DFT results

MgHgSe2 (space group R3m) by r2SCAN-L => enthalpy of formation -0.8 eV per atom
Ca3Nb2TiO9 (space group P-3m1) by HISS => volume 12 Å^3/atom